First-principles data

Task: estimate the HSE06 result for C₄H₄N₂O₁₀V₄Zn (Cmcm, #63).
Answer: max abs(m) in V atomic spheres 0.44 Bohr magnetons and max abs(m) in O atomic spheres 0.20 Bohr magnetons

Task: estimate the r2SCAN result for Sc₄NiAl₃ (P4/mmm, #123).
Answer: free-carrier plasma frequency 3.38 eV, Fermi velocity vF (rms) 4.52 ×10⁵ m/s, ρ·λ 20.4 ×10⁻¹⁶ Ω m², lowest Drude plasma frequency 3.07 eV, largest intraband plasma frequency 3.53 eV and figure of merit ρλ along the optimal transport axis 18.8 ×10⁻¹⁶ Ω m²

Task: estimate the r2SCAN+rVV10 result for La6Sb3AsSe2 (C2/m).
Answer: average net Bader charge per La atom 1.60 e, average net Bader charge per Sb atom -1.64 e, average net Bader charge per As atom -1.76 e and average net Bader charge per Se atom -1.44 e

Q: What does r2SCAN give for V₂MnIr (F4̄3m, #216)?
A: The Mn spin moment magnitude (with SOC) is 3.48 Bohr magnetons and the spin contribution to the total magnetic moment with SOC is 1.99 μB per formula unit.

Task: estimate the r2SCAN result for HfZrTiNi3PdAs4 (Pm).
Answer: Zr NQCC (absolute value) 22.6 MHz, highest zero-field quadrupole resonance frequency of the Zr nuclei 6.02 MHz, EFG tensor eigenvalue Vzz for Ti -1.34 ×10²¹ V/m², titanium electric field gradient (EFG) asymmetry parameter 0.82, Ti NQCC (absolute value) 8.00 MHz and highest zero-field quadrupole resonance frequency of the Ti nuclei 1.59 MHz

Task: estimate the r2SCAN result for Sc₈Si₃Te₄Se (R3̄m, #166).
Answer: EFG tensor eigenvalue Vzz for Si 0.28 ×10²¹ V/m², silicon electric field gradient (EFG) asymmetry parameter 0.49, EFG tensor eigenvalue Vzz for Se -0.92 ×10²¹ V/m² and selenium electric field gradient (EFG) asymmetry parameter 0.00

Task: estimate the r2SCAN+rVV10 result for BaNpS₃ (Pnma, #62).
Answer: total magnetic moment per atom 0.6 μB/atom

Task: estimate the r2SCAN+rVV10 result for AuInCrTe₃ (Cmcm, #63).
Answer: total magnetic moment per atom 0.0 μB/atom